Computed values

PdCuAl2 in Fm-3m was studied in EAM (force field), where its volume equals 15.1 Å³ per atom.
Within r2SCAN, VNiGa in P63/mmc is found to have a density of states within about 0.4 eV of the Fermi level of 0.996 states/eV per atom.
Within PBEsol+DMFT, LaY2Fe4Ni5 in C2 is found to have a largest lasting moment of a d shell in the paramagnet of 1.935 μB, a largest instantaneous moment of a d shell of 2.410 μB and a mass enhancement of the quasiparticles of 3.735.
Mg2ZnNiF8 in P-1 was studied in TPSS, where its largest spin moment on one atom equals 1.718 μB.
Within OFR2, RuCo7Ni4 in P3m1 is found to have a density of states within about 0.4 eV of the Fermi level of 1.021 states/eV per atom, a spin polarisation near the Fermi level of -50.90 % and a largest spin moment on one atom of 1.777 μB.
Mg6Te5Se in C2/m was studied in PET-OMat-S (machine-learned potential), where its shear modulus (Hill average) equals 32.55 GPa, its Young's modulus (Hill average) equals 79.92 GPa, its highest zone-centre vibration of the computed cell equals 282.5 cm⁻¹, its energy of mixing from MgSe and MgTe in the Fm-3m structure equals 13.56 meV/atom, its Poisson's ratio (Hill average) equals 0.228 and its longitudinal speed of sound in a polycrystal equals 4.458 km/s.
Within r2SCAN+SOC, MgY6Ru5(001) surface in Immm (14.4 Å film) is found to have a density of states within about 0.2 eV of the Fermi level of 0.763 states/eV per atom.
Co8Sn in I4/mmm was studied in LDA, where its net magnetic moment equals 1.37 μB per atom.
The (110) surface of Hf2Nb2Zn in I4/mmm (9.4 Å film) was studied in PBEsol, where its surface energy equals 2.04 J/m².
Within r2SCAN+rVV10, Ge_{Ga} in TiGa2F8 in C2/m (1 in 6) is found to have a calculated widest gap near the Fermi level of 2.021 eV and a calculated gap between filled and empty levels of 0.000 eV.
Na4AgI5(11-20) surface in R-3m (8.9 Å film) was studied in HSE12, where its ionization potential equals 6.31 eV.
Sn3Si8C3 in Cm was studied in r2SCAN, where its lattice constant a equals 6.008 Å, its lattice constant b equals 3.469 Å and its lattice constant c equals 25.16 Å.
The (010) surface of K2PdS2 in Cmc21 (17.2 Å film) was studied in r2SCAN+SOC, where its electron affinity equals 2.75 eV.
Mg3SeTe2 in Cc was studied in PBEsol (remark: doubtful), where its hole mass (harmonic mean over directions) equals 0.532 m_e.
Within HSE06, Ca2RuSi2(010) surface in C2/m (4.3 Å film) is found to have a calculated band gap of 0.00 eV.
Within TM, SrCuCo2F8 in Cmmm is found to have a net magnetic moment of 0.58 μB per atom.
Within SevenNet-l3i5 (machine-learned potential), Zr2Co2Al(100) surface in Immm (4.0 Å film) is found to have a surface energy of 1.77 J/m².
Se_{N} in Ti3InN in R-3m (1 in 7) was studied in r2SCAN (remark: doubtful: the cells may be in different spin or electronic states, so their differences needn't come from the stated change), where its substitution energy equals 3.09 eV.
Neutral Va_{Sr} in SrAuZnSi2 in I-4m2 (25-atom cell, from the pure elements) was studied in r2SCAN, where its formation energy equals 3.57 eV.
Within r2SCAN, a (100) slab of Fe2Pd8Ag (about 13 Å thick (on the ordered crystal's own axes), with Mn for the outermost Fe) is found to have a density of states within about 0.2 eV of the Fermi level of 0.622 states/eV per atom, a spin polarisation near the Fermi level of -24.35 % and a largest spin moment on one atom of 4.396 μB.
Neutral Va_{Pt} (next to 1 Pt and 4 Sb) in BaPt2Sb2 in C2/m (40-atom cell, from the pure elements) was studied in r2SCAN, where its formation energy equals 0.51 eV.
Within r2SCAN+SOC, the (110) surface of Fr2NbBr6 in Fm-3m (11.4 Å film) is found to have a surface energy of 0.11 J/m².
Within LDA, MoNiCu(11-20) surface in P-6m2 (4.1 Å film) is found to have a work function of 5.32 eV.
Within SCAN+rVV10, CdAlInO4 in Imma is found to have a formation energy of -2.24 eV per atom.